Computed values

Within PBEsol on HSE06 geometries, the vacancy–H complex (v<sub>Si</sub>–H<sub>i</sub>) in diamond cubic silicon [Fd-3m] (charge 0, spin 1/2, about Cs symmetry, nucleus: Si with 4 Si at 2.35 to 2.36 Å, 3.81 Å from the atom with the most spin, mean of 2 alike) (remark: the isotropic part lacks core polarization) is found to have an isotropic hyperfine interaction with the ²⁹Si nucleus of -26.2 MHz and an anisotropic part b of the silicon-29 hyperfine interaction (where A∥ = a + 2b) of -4.40 MHz. Within hybrid DFT (HSE06), a missing C atom (VC) in 4H-silicon carbide [P6<sub>3</sub>mc] (4H polytype, charge +1, spin 1/2, on the quasi-cubic site of C, about Cs symmetry, nucleus: Si with 3 C at 1.86 to 1.91 Å, 3.04 Å from the atom with the most spin) (remark: the isotropic part lacks core polarization) is found to have an isotropic hyperfine interaction with the ²⁹Si nucleus of -94.3 MHz and an anisotropic part b of the silicon-29 hyperfine interaction (where A∥ = a + 2b) of -13.5 MHz.